## FeIn₂S₄ [Fd-3m, #227], +2.4% uniaxial strain along [001]
DFT-PBEsol results
volume: 21 Å³/atom